Simulation summary

[r²SCAN] RhCo3 [P4/mmm]: density of states within about 0.2 eV of the Fermi level = 0.812 states/eV per atom, mean Fermi velocity = 4.216 10⁵ m/s, spin polarisation near the Fermi level = -55.77 %, largest spin moment on one atom = 1.975 μB
[r²SCAN] Zn2Pt2La [I4/mmm, #139], Ga_{Zn} defect, 10% Ga substitution: lattice constant a = 4.058 Å, lattice constant c = 11.82 Å, mean distance from the doped site to its 8 nearest neighbours = 2.723 Å, change in volume per atom = 0.216 %